Compound & Case & Theory & Remark & Electrostatic potential jump at a sheet electron density of 3×10¹³ cm⁻² [mV] \\
\hline
3L MoS2 (AbA-BcB-CaC) & stacking listed bottom to top, anions in uppercase, symmetric dual-gate doping, electronic temperature 300 K, fixed atomic positions, step = top minus bottom vacuum potential, both extrapolated to the midplane between the outermost atoms & rev-vdW-DF2 & the same calculation in r2SCAN+rVV10 missed its lab check & -36.3 \\